Simulation summary

TPSS predicts that L12 Pt$_{3}$Ti (uniaxially strained by -0.5% along [001]) has a ⟨v$_{F}$⟩ of 2.392 10⁵ m/s, an energy relative to the unstrained structure of 0.300 meV atom⁻¹ and a longitudinal stress in uniaxial tension (+) or compression (−) of -1.105 GPa.
r2SCAN gives Zn$_{2}$BaAs$_{2}$ (space group P$\bar{3}$m1, trigonal) an E$_{f}$ of -0.79 eV atom⁻¹.
GFN1-xTB (tight binding) gives AlIn$_{5}$P$_{5}$Sb (space group Pmm2, orthorhombic) (uniaxially strained by -2% along [100]) an energy relative to the unstrained structure of 2.188 meV atom⁻¹ and a longitudinal stress in uniaxial tension (+) or compression (−) of -1.311 GPa.
r2SCAN gives B$_{5}$AlN$_{4}$P$_{2}$ (space group R3, rhombohedral) (-0.5% (0001) biaxial strain) a computed direct band gap of 2.950 eV.